DFT results

Q: What does PBE0-D3(BJ)//ωB97X-D3(BJ) give for the gas-phase abstraction Co(tmeda)Cl2 + H → Co(CH3N(CH2)CH2CH2N(CH3)CH3)Cl2 + H2 (tmeda: tetramethylethylenediamine) (remark: the same calculation in ωB97M-V missed its lab check on transition metals' reaction enthalpies; spin-contaminated)?
A: The heat of reaction ΔH at 298 K is -67.4 kJ/mol.

Task: estimate the LAK on r2SCAN geometries result for a Ga atom (neighbours O at 1.81, 1.87 and 1.88 Å; H at 1.62 Å; nearest metal Zn at 2.83 Å; 1.62 Å from the defect) at an O vacancy holding one H (charge 0; as H on metal; the missing O was bonded to 2 In and 1 Ga; nearest metals Ga at 1.7 Å, In at 2.3 Å, In at 3.3 Å, Ga at 3.5 Å and Zn at 3.7 Å) in InGaZnO4 quenched into the amorphous state at 270 K ps⁻¹ (remark: a learned potential made the glass; this form is never the stable one in HSE06).
Answer: s-orbital spin population in the atom's PAW sphere 0.003 electrons, p-projected spin density integrated over the atomic PAW sphere 0.005 electrons and d-orbital spin population in the atom's PAW sphere 0.001 electrons